crystal; system; method; remark; result
amorphous InGaZnO₄; "Zn atom (bonded to 5 O; 3.65 Å from the defect) at interstitial H (charge +1; as a hydroxyl; nearest metals Ga at 2.4 Å, In at 2.6 Å, Ga at 2.8 Å, Ga at 2.9 Å and Zn at 3.0 Å)"; r²SCAN; "not checked against measurements; a learned potential made the glass; includes a lasting rearrangement of the glass; without the cell's charged background, about 0.2 eV higher per unit of positive charge; with the core hole its sign may differ"; "initial-state ΔBE(Zn 1s) vs. the Zn mean in the defect-free film 0.12 eV; initial-state ΔBE(Zn 1s) vs. the same atom without the defect 0.09 eV"
amorphous In-Zn mixed oxide with a molar In-to-Zn ratio of 1:1; "Zn atom (bonded to 4 O; 3.48 Å from the defect) at an O vacancy holding one H (charge -1; as H on metal; the missing O was bonded to 2 In and 1 Zn; nearest metals In at 1.9 Å, Zn at 2.1 Å, In at 2.2 Å, In at 3.2 Å and Zn at 3.6 Å)"; r²SCAN; "not checked against measurements; a learned potential made the glass; the structure isn't a minimum in HSE06; it may ionize in a larger cell; metals trap two of the electrons, and in HSE06 such forms are almost never as stable as charge +1; without the cell's charged background, about 0.2 eV higher per unit of positive charge; with the core hole its sign may differ"; "initial-state ΔBE(Zn 1s) vs. the Zn mean in the defect-free film 0.09 eV; initial-state ΔBE(Zn 1s) vs. the same atom without the defect 0.10 eV"
amorphous In-Zn oxide (In:Zn = 1:5); "Zn atom (with a share of the trapped electrons; neighbours O at 1.98, 2.00 and 2.13 Å; nearest metal Zn at 2.56 Å; 1.74 Å from the defect) at an O vacancy (charge 0; the missing O was bonded to 4 Zn; nearest metals Zn at 1.7 Å, Zn at 1.9 Å, Zn at 2.1 Å, Zn at 2.8 Å and Zn at 2.9 Å)"; r²SCAN; "not checked against measurements; a learned potential made the glass; it may ionize in a larger cell; with the core hole its sign may differ"; "initial-state ΔBE(Zn 1s) vs. the Zn mean in the defect-free film 0.53 eV; initial-state ΔBE(Zn 1s) vs. the same atom without the defect 0.66 eV"
amorphous 2:1:1 indium-gallium-zinc oxide; "Zn atom (bonded to 5 O; 3.73 Å from the defect) at an O vacancy holding one H (charge +1; as H on metal; the missing O was bonded to 2 Ga and 1 Zn; nearest metals Ga at 1.9 Å, Zn at 1.9 Å, Ga at 2.4 Å, Ga at 2.4 Å and Ga at 3.4 Å)"; r²SCAN; "not checked against measurements; a learned potential made the glass; without the cell's charged background, about 0.2 eV higher per unit of positive charge; with the core hole its sign may differ"; "initial-state ΔBE(Zn 1s) vs. the Zn mean in the defect-free film 0.21 eV; initial-state ΔBE(Zn 1s) vs. the same atom without the defect 0.06 eV"
amorphous In-Zn mixed oxide with a molar In-to-Zn ratio of 1:3; "Zn atom (bonded to 4 O; 3.27 Å from the defect) at interstitial H (charge -1; as H on metal; nearest metals Zn at 1.6 Å, Zn at 1.7 Å, In at 2.7 Å, Zn at 2.7 Å and In at 2.8 Å)"; r²SCAN; "not checked against measurements; a learned potential made the glass; usually not the lowest form at this charge; without the cell's charged background, about 0.2 eV higher per unit of positive charge; with the core hole its sign may differ"; "initial-state ΔBE(Zn 1s) vs. the Zn mean in the defect-free film 0.46 eV; initial-state ΔBE(Zn 1s) vs. the same atom without the defect 0.04 eV"
amorphous 3:1:2 indium-gallium-zinc oxide; "Zn atom (neighbours O at 1.86, 1.95, 1.98 and 2.19 Å; nearest metal Zn at 2.85 Å), quenched sample no. 7, free of defects"; r²SCAN; "not checked against measurements; a learned potential made the glass"; initial-state ΔBE(Zn 1s) vs. the Zn mean in the defect-free film -0.01 eV
amorphous 5:1:6 indium-gallium-zinc oxide; "Zn atom (bonded to 3 O; 2.61 Å from the defect) at interstitial H (charge -1; as a hydroxyl; nearest metals In at 2.6 Å, Zn at 2.6 Å, In at 2.7 Å, Zn at 2.7 Å and In at 2.8 Å)"; r²SCAN; "not checked against measurements; a learned potential made the glass; the structure isn't a minimum in HSE06; it may ionize in a larger cell; metals trap two of the electrons, and in HSE06 such forms are almost never as stable as charge +1; without the cell's charged background, about 0.2 eV higher per unit of positive charge; with the core hole its sign may differ"; "initial-state ΔBE(Zn 1s) vs. the Zn mean in the defect-free film 0.70 eV; initial-state ΔBE(Zn 1s) vs. the same atom without the defect 0.09 eV"
amorphous 2:1:2 indium-gallium-zinc oxide; "Zn atom (bonded to 4 O; 2.46 Å from the defect) at interstitial H (charge +1; as a hydroxyl; nearest metals Zn at 2.5 Å, Zn at 2.5 Å, Zn at 2.5 Å, In at 2.6 Å and In at 2.7 Å)"; r²SCAN; "not checked against measurements; a learned potential made the glass; the structure isn't a minimum in HSE06; without the cell's charged background, about 0.2 eV higher per unit of positive charge; with the core hole its sign may differ"; "initial-state ΔBE(Zn 1s) vs. the Zn mean in the defect-free film 0.20 eV; initial-state ΔBE(Zn 1s) vs. the same atom without the defect -0.14 eV"
amorphous 1:3:2 indium-gallium-zinc oxide; "Zn atom (bonded to 4 O and 1 H; to 5 O without the defect; 2.11 Å from the defect) at an O vacancy holding two H (charge 0; as two H on metals; the missing O was bonded to 1 Ga and 3 Zn; nearest metals Ga at 1.8 Å, Zn at 2.0 Å, Zn at 2.2 Å, Zn at 2.2 Å and Ga at 3.0 Å)"; r²SCAN; "not checked against measurements; a learned potential made the glass; with the core hole its sign may differ"; "initial-state ΔBE(Zn 1s) vs. the Zn mean in the defect-free film 0.74 eV; initial-state ΔBE(Zn 1s) vs. the same atom without the defect 0.90 eV"
amorphous 1:1:4 indium-gallium-zinc oxide; "Zn atom (neighbours O at 1.90, 1.92, 1.99 and 2.13 Å; nearest metal Zn at 2.83 Å; 2.36 Å from the defect) at interstitial H (charge +1; as a hydroxyl; nearest metals Zn at 2.3 Å, Zn at 2.4 Å, Zn at 2.4 Å, Zn at 2.6 Å and Zn at 2.7 Å)"; r²SCAN; "not checked against measurements; a learned potential made the glass; includes a lasting rearrangement of the glass; without the cell's charged background, about 0.2 eV higher per unit of positive charge; with the core hole its sign may differ"; "initial-state ΔBE(Zn 1s) vs. the Zn mean in the defect-free film -0.27 eV; initial-state ΔBE(Zn 1s) vs. the same atom without the defect -0.20 eV"
amorphous 1:1:2 indium-gallium-zinc oxide; "Zn atom (bonded to 4 O; 3.08 Å from the defect) at interstitial H (charge -1; as a hydroxyl; nearest metals Zn at 2.4 Å, Zn at 2.5 Å, Zn at 2.6 Å, In at 2.8 Å and Zn at 3.1 Å)"; r²SCAN; "not checked against measurements; a learned potential made the glass; it may ionize in a larger cell; metals trap two of the electrons, and in HSE06 such forms are almost never as stable as charge +1; without the cell's charged background, about 0.2 eV higher per unit of positive charge; with the core hole its sign may differ"; "initial-state ΔBE(Zn 1s) vs. the Zn mean in the defect-free film -0.07 eV; initial-state ΔBE(Zn 1s) vs. the same atom without the defect -0.04 eV"
amorphous 4:1:1 indium-gallium-zinc oxide; "Zn atom (neighbours O at 1.86, 1.86 and 2.01 Å; nearest metal In at 3.02 Å; 2.51 Å from the defect) at an O vacancy (charge +2; the missing O was bonded to 3 In and 1 Zn; nearest metals In at 2.4 Å, In at 2.4 Å, In at 2.5 Å, Zn at 2.5 Å and Zn at 3.2 Å)"; r²SCAN; "not checked against measurements; a learned potential made the glass; without the cell's charged background, about 0.2 eV higher per unit of positive charge; with the core hole its sign may differ"; "initial-state ΔBE(Zn 1s) vs. the Zn mean in the defect-free film 0.47 eV; initial-state ΔBE(Zn 1s) vs. the same atom without the defect 0.85 eV"
amorphous 1:3:6 indium-gallium-zinc oxide; "Zn atom (bonded to 4 O; 3.01 Å from the defect) at interstitial H (charge +1; as a hydroxyl; nearest metals Zn at 2.4 Å, Ga at 2.5 Å, Zn at 2.6 Å, Zn at 2.8 Å and Zn at 2.9 Å)"; r²SCAN; "not checked against measurements; a learned potential made the glass; without the cell's charged background, about 0.2 eV higher per unit of positive charge; with the core hole its sign may differ"; "initial-state ΔBE(Zn 1s) vs. the Zn mean in the defect-free film -0.47 eV; initial-state ΔBE(Zn 1s) vs. the same atom without the defect 0.18 eV"
amorphous Ga-Zn mixed oxide with a molar Ga-to-Zn ratio of 1:1; "Zn atom (bonded to 4 O; 3.96 Å from the defect) at an O vacancy holding one H (charge +1; as H on metal; the missing O was bonded to 1 Ga and 3 Zn; nearest metals Zn at 1.7 Å, Zn at 1.8 Å, Zn at 2.6 Å, Ga at 3.2 Å and Ga at 3.2 Å)"; r²SCAN; "not checked against measurements; a learned potential made the glass; includes a lasting rearrangement of the glass; without the cell's charged background, about 0.2 eV higher per unit of positive charge; with the core hole its sign may differ"; "initial-state ΔBE(Zn 1s) vs. the Zn mean in the defect-free film -0.25 eV; initial-state ΔBE(Zn 1s) vs. the same atom without the defect -0.07 eV"
amorphous 3:2:1 indium-gallium-zinc oxide; "Zn atom (bonded to 4 O and 1 H; to 5 O without the defect; 1.93 Å from the defect) at an O vacancy holding one H (charge +1; as H on metal; the missing O was bonded to 2 In and 1 Zn; nearest metals In at 1.9 Å, Zn at 2.3 Å, In at 2.6 Å, Ga at 2.9 Å and Ga at 3.3 Å)"; r²SCAN; "not checked against measurements; a learned potential made the glass; includes a lasting rearrangement of the glass; without the cell's charged background, about 0.2 eV higher per unit of positive charge; with the core hole its sign may differ"; "initial-state ΔBE(Zn 1s) vs. the Zn mean in the defect-free film 0.15 eV; initial-state ΔBE(Zn 1s) vs. the same atom without the defect 0.78 eV"
amorphous In-Ga-Zn oxide (In:Ga:Zn = 1:2:1); "Zn atom (bonded to 4 O; to 5 O without the defect; 3.63 Å from the defect) at an O vacancy holding two H (charge +2; as one H on metal and a hydroxyl; the missing O was bonded to 1 In, 2 Ga and 1 Zn; nearest metals Ga at 1.7 Å, Ga at 2.2 Å, In at 2.4 Å, Zn at 2.5 Å and Zn at 3.6 Å)"; r²SCAN; "not checked against measurements; a learned potential made the glass; without the cell's charged background, about 0.2 eV higher per unit of positive charge; with the core hole its sign may differ"; "initial-state ΔBE(Zn 1s) vs. the Zn mean in the defect-free film 0.32 eV; initial-state ΔBE(Zn 1s) vs. the same atom without the defect 0.46 eV"
amorphous 5:1:3 indium-gallium-zinc oxide; "Zn atom (bonded to 4 O; 3.63 Å from the defect) at an O vacancy holding one H (charge +1; as H on metal; the missing O was bonded to 2 In, 1 Ga and 1 Zn; nearest metals Ga at 2.0 Å, In at 2.3 Å, In at 2.5 Å, Zn at 2.5 Å and In at 3.4 Å)"; r²SCAN; "not checked against measurements; a learned potential made the glass; without the cell's charged background, about 0.2 eV higher per unit of positive charge; with the core hole its sign may differ"; "initial-state ΔBE(Zn 1s) vs. the Zn mean in the defect-free film 0.04 eV; initial-state ΔBE(Zn 1s) vs. the same atom without the defect 0.02 eV"
amorphous In-Ga-Zn oxide (In:Ga:Zn = 2:1:3); "Zn atom (bonded to 5 O; 3.04 Å from the defect) at interstitial H (charge +1; as a hydroxyl; nearest metals Zn at 2.5 Å, In at 2.7 Å, In at 2.7 Å, In at 2.7 Å and Zn at 2.9 Å)"; r²SCAN; "not checked against measurements; a learned potential made the glass; includes a lasting rearrangement of the glass; without the cell's charged background, about 0.2 eV higher per unit of positive charge; with the core hole its sign may differ"; "initial-state ΔBE(Zn 1s) vs. the Zn mean in the defect-free film -0.01 eV; initial-state ΔBE(Zn 1s) vs. the same atom without the defect 0.05 eV"
amorphous 4:2:3 indium-gallium-zinc oxide; "Zn atom (bonded to 4 O; 3.39 Å from the defect) at an O vacancy holding one H (charge -1; as H on metal; the missing O was bonded to 1 In, 1 Ga and 2 Zn; nearest metals Zn at 1.6 Å, In at 2.0 Å, In at 2.2 Å, Zn at 2.3 Å and Ga at 3.0 Å)"; r²SCAN; "not checked against measurements; a learned potential made the glass; it may ionize in a larger cell; metals trap two of the electrons, and in HSE06 such forms are almost never as stable as charge +1; without the cell's charged background, about 0.2 eV higher per unit of positive charge; with the core hole its sign may differ"; "initial-state ΔBE(Zn 1s) vs. the Zn mean in the defect-free film 0.24 eV; initial-state ΔBE(Zn 1s) vs. the same atom without the defect 0.01 eV"